Computed values

We ran WC on Ti7Ni [I4/mmm] and found that its density of states within about 0.2 eV of the Fermi level is 1.725 states/eV per atom.
We ran DFT-HSE06 on Zr3Ni3Ge2Si [P-62m] and found that its volume is 15.3 Å³/atom.
When Co2PtAl4 [C2/m] (R-3m ordered phase, 100% dissimilar pairs) is calculated with BEEF-vdW, the density of states within about 0.4 eV of the Fermi level is 0.414 states/eV per atom.
We ran HSEsol+SOC on PbSiCl6 [Fm-3m] and found that its mean electron effective mass is 0.37 m_e.